DFT results

formula & case & functional & remark & result \\
\hline
elementary step CH3CNHC* + * → CH3CNC* + H* on Ru(10-15) & - & RPBE//rev-vdW-DF2 & - & transition-state energy relative to the adsorbed reactant 1.27 eV \\
the gas-phase reaction PH2(NEtMe) → PH + HNEtMe & - & transition-state theory on ωB97M(2)//PBE0-D3(BJ) & not checked against measurements; the products need a change of spin & log10 of the high-pressure-limit unimolecular rate constant k∞ in s⁻¹ at 200 °C -10.9; log10 of the high-pressure-limit unimolecular rate constant k∞ in s⁻¹ at 300 °C -6.7; log10 of the high-pressure-limit unimolecular rate constant k∞ in s⁻¹ at 400 °C -3.7 \\
magnesium on the Si sublattice at the Σ11 (113)[1-10] symmetric tilt grain boundary in fluorite CoSi2 & solute coverage 1.07 atoms/nm² & PBEsol & not checked against measurements & energy of segregation from the same kind of site in bulk CoSi2 to the most stable site (negative if bound) -1.10 eV \\
HfCp2Cl2 adsorbed on Si0.5Ge0.5(100)-(2×1), with one H on each dimer atom & associative (non-dissociative) adsorption at 0.82 nm⁻² & rev-vdW-DF2//r2SCAN+rVV10 & not checked against measurements; one random arrangement of the alloy & adsorption energy, negative when adsorption is favourable -0.55 eV \\
Mo→Al substitution (Mo in place of Al) at the Σ3 (112)[1-10] symmetric tilt GB in CsCl-structure RuAl & area per solute atom of 0.87 nm² & r2SCAN & not checked against measurements; the host has moments that may be an artifact & E_seg at the most stable segregation site, relative to a substitutional site in bulk RuAl (negative if bound) -0.44 eV \\
gas-phase dissociative electron attachment e⁻ + Hf(NH2)3(NMe2) → Hf(NH2)3 + NMe2⁻ & - & r2SCAN-D4//ωB97X-D3(BJ) & not checked against measurements & thermodynamic threshold (T = 0 K) 3.38 eV \\
adsorption system of SF6 on hydroxylated Al2O3(0001) (α phase), 15.3 bridging OH nm^-2 & associative (non-dissociative) adsorption at 0.73 nm⁻² & ωB97M-V//r2SCAN+rVV10 & not checked against measurements & adsorption energy, negative when adsorption is favourable -0.27 eV \\
Ti(cyclo[CCHCHCHCH]) adsorbed on Si-terminated C54-TiSi2(111) & - & rev-vdW-DF2 & this method missed its lab check & formation energy, ΔE_form, using solid Ti, CH4 gas and H2 gas as references 3.95 eV \\